First-principles data

Within r2SCAN+U, FeCu₃Li₄O₈ (No. 166) is found to have a minimum copper–oxygen bond distance d_min of 1.99 angstrom, a minimum iron–oxygen bond distance d_min of 2.02 angstrom and a minimum lithium–oxygen bond distance d_min of 2.10 angstrom.
Ni₃CoSi₂ (No. 72) was studied in r²SCAN, where its minimum nickel–silicon bond distance d_min equals 2.22 angstrom and its minimum cobalt–silicon bond distance d_min equals 2.23 angstrom.
Within r2SCAN+rVV10, URbSe₂ (No. 194) is found to have a minimum uranium–selenium bond distance d_min of 2.96 angstrom and a minimum rubidium–selenium bond distance d_min of 3.42 angstrom.
Within r²SCAN, Ru₆TaHf₅ (No. 71) is found to have a minimum tantalum–ruthenium bond distance d_min of 2.75 angstrom and a minimum hafnium–ruthenium bond distance d_min of 2.76 angstrom.
PdBi₂Ag₂O₆ (No. 12) was studied in r²SCAN, where its minimum palladium–oxygen bond distance d_min equals 2.02 angstrom, its minimum silver–oxygen bond distance d_min equals 2.06 angstrom and its minimum bismuth–oxygen bond distance d_min equals 2.25 angstrom.
C10H6Ag2N10O6 (C2/c) was studied in r2SCAN+rVV10, where its minimum carbon–hydrogen bond distance d_min equals 1.08 angstrom, its minimum oxygen–nitrogen bond distance d_min equals 1.24 angstrom, its nearest-neighbour spacing d(N–N) equals 1.30 angstrom, its minimum carbon–nitrogen bond distance d_min equals 1.33 angstrom and its minimum silver–nitrogen bond distance d_min equals 2.23 angstrom.
Li₃Pr₂B₃O₉ (No. 14) was studied in r²SCAN, where its minimum boron–oxygen bond distance d_min equals 1.37 angstrom, its minimum lithium–oxygen bond distance d_min equals 1.92 angstrom and its minimum praseodymium–oxygen bond distance d_min equals 2.44 angstrom.
Within r²SCAN, Ba4Ir (Fdd2) is found to have a minimum barium–iridium bond distance d_min of 2.91 angstrom.
Within r²SCAN, Sn₂Pt₉Mo (No. 123) is found to have a minimum molybdenum–platinum bond distance d_min of 2.76 angstrom, a nearest-neighbour spacing d(Pt–Pt) of 2.76 angstrom and a minimum platinum–tin bond distance d_min of 2.82 angstrom.
Nb₂TiSe₆ (No. 12) was studied in r2SCAN+rVV10, where its minimum titanium–selenium bond distance d_min equals 2.55 angstrom and its minimum niobium–selenium bond distance d_min equals 2.59 angstrom.
Na2Pd3O7 (P-1) was studied in r²SCAN, where its minimum palladium–oxygen bond distance d_min equals 1.95 angstrom and its minimum sodium–oxygen bond distance d_min equals 2.20 angstrom.
ZnPd₃Mg₅ (No. 193) was studied in r²SCAN, where its minimum magnesium–palladium bond distance d_min equals 2.65 angstrom, its nearest-neighbour spacing d(Mg–Mg) equals 2.76 angstrom and its nearest-neighbour spacing d(Zn–Zn) equals 2.76 angstrom.
AuAg₂Ba (No. 166) was studied in r²SCAN, where its minimum silver–gold bond distance d_min equals 2.80 angstrom and its minimum barium–silver bond distance d_min equals 3.28 angstrom.
Within r²SCAN, MnPd6Sb2 (C2/m) is found to have a minimum manganese–palladium bond distance d_min of 2.64 angstrom and a minimum palladium–antimony bond distance d_min of 2.68 angstrom.
Ga₂Ni₂Mg₃ (No. 57) was studied in r²SCAN, where its minimum nickel–gallium bond distance d_min equals 2.32 angstrom, its minimum magnesium–nickel bond distance d_min equals 2.66 angstrom and its minimum magnesium–gallium bond distance d_min equals 2.75 angstrom.
Within r2SCAN+rVV10, Cu2RuO5 (P4mm) is found to have a minimum ruthenium–oxygen bond distance d_min of 1.65 angstrom and a minimum copper–oxygen bond distance d_min of 1.92 angstrom.
Within r²SCAN, Ni₉La₂Ge (No. 65) is found to have a nearest-neighbour spacing d(Ni–Ni) of 2.43 angstrom, a minimum nickel–germanium bond distance d_min of 2.46 angstrom and a minimum lanthanum–nickel bond distance d_min of 2.83 angstrom.
CH₅B₉Br₅Cs (No. 129) was studied in r2SCAN+rVV10, where its minimum carbon–hydrogen bond distance d_min equals 1.08 angstrom, its minimum boron–hydrogen bond distance d_min equals 1.18 angstrom, its nearest-neighbour spacing d(B–B) equals 1.68 angstrom, its minimum boron–bromine bond distance d_min equals 1.94 angstrom and its minimum cesium–bromine bond distance d_min equals 3.79 angstrom.
Within r²SCAN, Am₂Ra₃O₅Te (No. 47) is found to have a minimum americium–oxygen bond distance d_min of 2.20 angstrom, a minimum radium–oxygen bond distance d_min of 2.77 angstrom and a minimum radium–tellurium bond distance d_min of 3.78 angstrom.
Within r²SCAN, Sn₂NbTi₅ (No. 115) is found to have a minimum titanium–niobium bond distance d_min of 2.60 angstrom, a nearest-neighbour spacing d(Ti–Ti) of 2.64 angstrom and a minimum titanium–tin bond distance d_min of 2.90 angstrom.
Within r²SCAN, Cr₄Ge₂CN (No. 164) is found to have a minimum chromium–carbon bond distance d_min of 2.02 angstrom, a minimum chromium–nitrogen bond distance d_min of 2.03 angstrom and a minimum chromium–germanium bond distance d_min of 2.61 angstrom.
Within r²SCAN, WNiB2 (Pnma) is found to have a nearest-neighbour spacing d(B–B) of 1.77 angstrom, a minimum nickel–boron bond distance d_min of 1.96 angstrom and a minimum tungsten–boron bond distance d_min of 2.36 angstrom.
Within r²SCAN, NpOSe (No. 129) is found to have a minimum neptunium–oxygen bond distance d_min of 2.33 angstrom and a minimum neptunium–selenium bond distance d_min of 3.03 angstrom.
AuNb₁₄Ta (No. 123) was studied in r²SCAN, where its nearest-neighbour spacing d(Nb–Nb) equals 2.82 angstrom, its minimum tantalum–niobium bond distance d_min equals 2.85 angstrom and its minimum niobium–gold bond distance d_min equals 2.89 angstrom.